DFT results

Task: estimate the DFT (r2SCAN) result for the (103) facet of tetragonal BaIrAs₃ (space group I4mm, #107).
Answer: surface energy 0.61 J/m2

Q: What does DFT (r2SCAN) give for orthorhombic NaCdZn₂GaSe₄S (space group P2₁2₁2₁, #19)?
A: The density is 4.78 g/cm³, the energy above competing phases is 48 meV/atom and the cohesive energy is 2.98 eV/atom.

Task: estimate the optB88-vdW result for monoclinic Hf₃TiGe₇TcF₃₂ (space group Cm, #8).
Answer: volume 15.3 Å³/atom

Task: estimate the hybrid DFT (HSE06) result for zinc-blende MnS.
Answer: calculated least direct gap 3.39 eV